First-principles data

* dehydrated surface of amorphous SiO2 bearing strained, exposed Si centers and 1.4 free OH groups per square nanometer, inhibitor layer of aniline (bound by aniline → C6H6N* + H*, opening a bond of the surface), 1.45 nm² cell, 0.7 molecules per nm²: r2SCAN+rVV10 (remark: one patch of a glass that a learned potential made; sensitive to the site; the slab has a lower form) average length of the N–Si bonds anchoring the molecules to the surface 1.70 Å, mean net Bader charge of the largest adsorbed fragment per molecule -0.77 e, inhibitor-induced change in the dipole moment of the cell, relative to the uninhibited surface, positive if its positive end points away from the surface 0.13 e Å